At the DFT-PBEsol level, Ti$_{2}$InN MAX phase shows a D(E) averaged from about 0.4 eV below to about 0.4 eV above E$_{F}$ of 0.527 states/eV per atom.
At the GAM level, Zr$_{8}$C$_{4}$O$_{3}$ in C2/m shows a D(E) averaged from about 0.4 eV below to about 0.4 eV above E$_{F}$ of 0.344 states/eV per atom.
According to BEEF-vdW, a neutral interstitial C atom (C$_\text{i}$) in Cu$_{6}$ZnAl in P$\bar{6}$m2 (supercell of 24 atoms) has a D(E) averaged from about 0.4 eV below to about 0.4 eV above E$_{F}$ of 0.277 states/eV per atom.
According to vdW-DF, a neutral S monovacancy (V$_\text{S}$) (next to 1 Sn and 2 Ta) in TaSn$_{2}$S$_{4}$Se$_{2}$ in C2/m (supercell of 27 atoms) has a D(E) averaged from about 0.4 eV below to about 0.4 eV above E$_{F}$ of 0.273 states/eV per atom.
According to DFT (r2SCAN), Pd-site Pt (Pt$_\text{Pd}$) in La$_{2}$Pd$_{2}$In in P4/mbm (1/12 substitution) has a D(E) averaged from about 0.4 eV below to about 0.4 eV above E$_{F}$ of 0.621 states/eV per atom.
At the LDA+U level, NiPtBi$_{2}$O$_{8}$ in P2/m shows a D(E) averaged from about 0.4 eV below to about 0.4 eV above E$_{F}$ of 0.255 states/eV per atom, a degree of spin polarisation around E$_{F}$ of -6.20 % and a maximum atom-resolved spin moment of 1.739 Bohr magnetons.
According to r2SCAN+SOC, a neutral Bi monovacancy (V$_\text{Bi}$) (site 2 of 2) in Ba$_{8}$Bi$_{5}$Se in I$\bar{4}$ (supercell of 28 atoms) has a D(E) averaged from about 0.4 eV below to about 0.4 eV above E$_{F}$ of 0.139 states/eV per atom.
At the DFT-PBEsol level, a neutral Fe monovacancy (V$_\text{Fe}$) (next to 2 Co and 6 Fe) in Fe$_{8}$Co in I4/mmm (supercell of 27 atoms) shows a D(E) averaged from about 0.4 eV below to about 0.4 eV above E$_{F}$ of 0.945 states/eV per atom, a degree of spin polarisation around E$_{F}$ of 14.84 %, a total magnetic moment per cell of 56.84 Bohr magnetons and a maximum atom-resolved spin moment of 2.473 Bohr magnetons.